At the r²SCAN level, Y3Ag2In3 [P-62m] shows an interband ε2 (0.5 eV) of 42, an interband ε2 (0.75 eV) of 24, an interband ε2 (1 eV) of 37, an interband ε2 (1.25 eV) of 35, an interband ε2 (1.5 eV) of 27 and an interband ε2 (2 eV) of 13.